Simulation summary

Crystal, Space group, Case, Functional, Remark, Result, experiment
hafnium titanate, "P2/c, no. 13", -, r²SCAN, -, calculated electronic band gap 3.52 eV, "HfTiO4 (orthorhombic, Pbcn): optical gap = 3.42 eV (film, as deposited, indirect allowed transition, XPS Hf:Ti 0.48:0.52, optical absorption)"
Mg2ScTa, "Pmm2, no. 25", under biaxial strain of +1% in the (001) plane, PBEsol, -, unit cell dimension a 2.930 Å; lattice parameter b 5.328 Å; cell length c 5.205 Å; mass per unit volume 5.610 g/cc; mean NN distance 2.920 Å; minimum first-shell distance around Ta 2.930 Å, -
BaPd2SbBi, "Pmm2, no. 25", under biaxial strain of +1.2% in the (001) plane, WC, -, DOS within ~0.2 eV of E_F 0.554 states/eV per atom, -
NiPt, Pm-3m, -, EAM (force field), doubtful: the cell is unstable against strain in DFT, Voigt–Reuss–Hill shear modulus 36.76 GPa; VRH-averaged elastic modulus E 104.1 GPa; C11 215.8 GPa; C12 202.6 GPa; C44 93.23 GPa, -
FePtNi2, Pmma, +3% biaxial strain in the (100) plane, PBEsol, -, DOS within ~0.2 eV of E_F 0.816 states/eV per atom; electron spin polarization in an energy window around E_F -56.76 %; max. atomic spin moment m_s 3.014 μ_B; mean in-plane stress (negative in compression) 11.68 GPa, -
FePt2Ni, "Pmmm, no. 47", under uniaxial strain of +2.4% in the [001] direction, PBEsol, -, largest Fe–ligand distance in the first coordination shell 2.757 Å; mean lateral strain ε_lat -0.752 %, -
YInAl2N4, Pmm2, -, LDA, -, hole effective mass m_h* harmonically averaged over directions 0.373 m_e, -
soda niter (sodium nitrate), -, under 1.5 GPa pressure, PW91, -, calculated electronic band gap 3.04 eV, -